An ordered monolayer of the alkyne C8H6 (R-C≡CH → RCC* + ½ H2, R = phenyl) on pristine (111) facet of Al (4.84 molecules per nm², 2 per cell) was studied in r2SCAN+rVV10 on rev-vdW-DF2 geometries (remark: this kind of calculation missed its lab check; such changes were mostly too negative; a thicker slab binds a little more weakly), where its overlayer-induced change in work function ΔW equals -1.17 eV. (CH3)2NNH2* → CH3N(CH2)NH2* + H* on Ir(111) precovered with 7.8 NH/nm² (1.03 nm² cell) was studied in harmonic transition-state theory on r2SCAN+rVV10//rev-vdW-DF2 (remark: the same calculation in rev-vdW-DF2 missed its lab check on clean surfaces' barriers; the layer has a lower arrangement that the search missed; may be too fast, as any rise to the separated fragments isn't counted), where its log10 of the rate constant of the forward reaction in s⁻¹ at 200 °C equals 0.2, its log10 of the rate constant of the forward reaction in s⁻¹ at 300 °C equals 2.4, its log10 of the rate constant of the forward reaction in s⁻¹ at 400 °C equals 3.9 and its log10 of the reactive sticking coefficient at 300 °C, neglecting site blocking by the layer equals -7.0. A Ga atom (bonded to 4 O; to 5 O without the defect; 2.50 Å from the defect) at an O vacancy with one H 2.3 Å away (charge -1; as H on metal; the missing O was bonded to 2 Ga and 1 Zn; the metals nearest to the vacant site are Zn at 1.2 Å, Ga at 1.7 Å, Ga at 2.5 Å, Ga at 3.0 Å and Ga at 3.1 Å) in a-Ga-Zn-O (cation ratio Ga:Zn = 2:1) was studied in DFT-r2SCAN (remark: not checked against measurements; a learned potential made the glass; metals trap two of the electrons; without the cell's charged background, about 0.2 eV higher per unit of positive charge; with the core hole its sign may differ), where its Ga 1s BE shift (initial state only) vs. mean Ga BE of the defect-free film equals 0.38 eV and its Ga 1s binding energy shift in the initial-state approximation, relative to the same atom without the defect equals 0.12 eV. Within DFT-HSE06, an interstitial oxygen atom next to a substitutional gold atom in silicon-I (in its lowest form at each charge) is found to have a (0/-1) charge transition level above the VBM at -1.5% hydrostatic volume change of 0.718 eV, a (0/-1) charge transition level above the VBM at +1.5% hydrostatic volume change of 0.728 eV, a thermodynamic transition level 0/-1 above the valence band edge for -2% biaxial strain on (001), in the most stable defect orientation of 0.708 eV, a thermodynamic transition level 0/-1 above the valence band edge for +2% biaxial strain on (001), in the most stable defect orientation of 0.540 eV, a CTL (0/-1) from the valence band edge at -1% strain, [110] uniaxial loading, most favourable orientation of 0.622 eV and a CTL (0/-1) from the valence band edge at +1% strain, [110] uniaxial loading, most favourable orientation of 0.698 eV.